First-principles data

Crystal	Space group	Theory	Position of the reflectivity dip [nm]	dip reflectance [%]
CrMnRhSi	F-43m	DFT (r2SCAN)	620	46
HfMg	Pmmn	DFT (r2SCAN)	440	57
CaPt4Ge12	Im-3	DFT (r2SCAN)	520	44
Bi2ZnCa	P4/nmm	r2SCAN+rVV10	670	38